Q: What does r2SCAN+U give for Al2CoLiO5 (#10)?
A: The average volume per atom is 10 Å³/atom.

Q: What does r2SCAN+rVV10 give for H3B3O3 (R3)?
A: The formation energy is -1.3 eV/atom.
When H3B3O3 (boroxin) is measured, the formation enthalpy is -1262 kJ/mol (298 K).

Task: estimate the DFT-r2SCAN result for WBa2O5 (#62).
Answer: ion-clamped dielectric constant 4.22, minimum optical phonon frequency at q = 0 34 cm^-1, frequency of the highest optical mode at the Γ point (LO–TO splitting included) 846 cm^-1 and average polar-mode frequency ⟨ω⟩ 35 cm^-1

Q: What does DFT-r2SCAN give for TiOCl (Pmmn)?
A: The lowest plasma energy ħω_p over all polarisations is 0.21 eV, the solar absorptance of a flat surface is 59 %, the LSPR quality factor −ε′/ε″ (λ = 633 nm) is 0.00, the R(633 nm) is 54 %, the visible light transmittance of a film 10 nm thick is 79 % and the reflectance contrast between polarisations at 633 nm is 61 points.

Task: estimate the a calculation of effective masses (r2SCAN on HSE06's structure, without spin-orbit coupling) result for CaB3C2N (Amm2).
Answer: direction-averaged hole mass 0.40 m0, m*_DOS,e 0.62 m0, lightest principal electron mass 0.35 m0, maximum directional electron effective mass 0.86 m0, splitting between the lowest and next conduction bands at the conduction band minimum 1.02 eV and m*_DOS,h 0.73 m0

Task: estimate the an independent-particle absorption spectrum (r2SCAN, shifted to HSE06's gap) result for AuYBaTe3 (#63) (gap: HSE06, wavelength: 589, thickness: 500).
Answer: calculated absorption onset relative to the band gap 0.67 eV, real refractive index (589 nm) 3.44 and birefringence at a wavelength of 589 nm 0.132

Q: What does DD-r2SCANH with spin-orbit coupling give for Ag2GeWO6 (#146)?
A: The calculated band gap is 3.0 eV.

Q: What does r2SCAN+rVV10 give for beryllium metaphosphate (BeP2O6) (#20)?
A: The net spin moment is 0.0 μ_B/atom.

Q: What does r2SCANh give for CaC2-type lutetium dicarbide?
A: The formation energy is -0.3 eV/atom.
Experiment gives it a formation enthalpy of -117 kJ/mol (298 K).

Task: estimate the DFT-r2SCAN result for Ta3PTe3 (#176).
Answer: density 9.79 g/cm3, E_hull (compound itself excluded from the hull) 67 meV/atom, cohesive energy per atom 5.41 eV/atom and DOS at the Fermi level 0.24 per eV per atom

Task: estimate the DFT-r2SCAN result for CrLuB4 (#65) (spin-unpolarized).
Answer: formation energy -0.7 eV/atom

Q: What does DFT-r2SCAN give for ThU3B8 (P6/mmm)?
A: The average volume per atom is 12 Å³/atom.

Q: What does DFT-HSE06 give for KGaSbH (Pmn21)?
A: The average volume per atom is 26 Å³/atom.

Q: What does r2SCAN+rVV10 give for InBi2LiTe4 (#166)?
A: The calculated band gap is 0.4 eV.

Q: What does r2SCAN, from the optical spectrum give for RuLuSi (#62)?
A: The intraband plasma energy ħω_p is 3.23 eV.

Q: What does anisotropic Eliashberg theory in PBEsol give for Ru2LuSi2 (#139)?
A: The superconducting transition temperature from anisotropic Eliashberg theory is 0.0 K.

Task: estimate the r2SCAN+rVV10 result for Sn2PbAs3 (#12).
Answer: net spin moment 0.0 μ_B/atom

Q: What does r2SCAN+rVV10 give for CsKI2F4 (C2/m)?
A: The average volume per atom is 25 Å³/atom.

Task: estimate the r2SCAN+rVV10 result for LiRhTiO4 (Imma).
Answer: density 5.03 g/cm3, E_hull (compound itself excluded from the hull) 11 meV/atom and cohesive energy per atom 5.69 eV/atom
Measurements on LiRhTiO4 (spinel, Fd-3m) find a density of 4.94 g/cm³ (X-ray).

Q: What does DFT-r2SCAN give for SnAuSrLiP (#129)?
A: The room-temperature resistivity is 23 uOhm cm.

Task: estimate the DFT-r2SCAN result for Li2IrGa (F-43m).
Answer: density 8.74 g/cm3, cohesive energy per atom 3.73 eV/atom and DOS at the Fermi level 0.27 per eV per atom

Q: What does DFT-HSE06 give for Ba4O5 (#6)?
A: The calculated band gap is 3.5 eV.

Task: estimate the a calculation of masses (PBEsol's bands fitted to HSE06's, with spin-orbit coupling) result for GaZn2AgTe4 (#121) (carriers: electrons).
Answer: minimum same-k energy spacing from the lowest conduction band to the next near the conduction band minimum in HSE06 1.04 eV

Task: estimate the DFT-r2SCAN result for CrAgGeS4 (#6).
Answer: average volume per atom 20 Å³/atom